Computed values

rigid-ion Morse (force field) predicts that trigonal Ba3CaGe2O8 [P-3m1] has a compression modulus of 69 GPa.

r²SCAN gives hexagonal MnSiN2 [P6_3/mmc] (remark: not the ground state) a compression modulus of 219 GPa.

r²SCAN predicts that Sc2CuAl3 [P3m1] has a compression modulus of 84 GPa.

r²SCAN gives tetragonal InPd6Te [P4/mmm] a compression modulus of 154 GPa.

PET-MAD-S 1.6 (machine-learned potential) gives hexagonal Hf3TiC2S2 [P-6m2] a compression modulus of 162 GPa.

GGA-PBEsol gives tetragonal Sc5FeAg4 [P4/mmm] a compression modulus of 98 GPa.

PET-OMat-S (machine-learned potential) predicts that tetragonal Rb4KNaLi2Te4 [I-42m] (in the unit cell of Rb4NaAgLi2Te4) has a compression modulus of 23 GPa.

MACE-MPA-0 (machine-learned potential) predicts that trigonal ZrHfGaC [P3m1] has a compression modulus of 121 GPa.

MACE-MPA-0 (machine-learned potential) predicts that monoclinic Li2FeBr5 [Cm] has a compression modulus of 8 GPa.

MACE-MPA-0 (machine-learned potential) predicts that trigonal Ca3Au2Mg2Sb4 [P-3m1] has a compression modulus of 46 GPa.

PET-MAD-S 1.6 (machine-learned potential) gives Mg2Ga2Sn3 [P-1] (remark: doubtful) a compression modulus of 46 GPa.

PET-OMat-S (machine-learned potential) predicts that Ta4Al2CN [P312] has a compression modulus of 184 GPa.

HSE06 gives rhombohedral Ir3Zn4 [R-3m] a compression modulus of 171 GPa.

GGA-PBEsol gives orthorhombic SrZn2O3 [Immm] a compression modulus of 130 GPa.

SevenNet-0 (machine-learned potential) predicts that rhombohedral CoRuAl6 [R3m] has a compression modulus of 85 GPa.

SevenNet-l3i5 (machine-learned potential) predicts that monoclinic Mn3Au11 [C2/m] has a compression modulus of 83 GPa.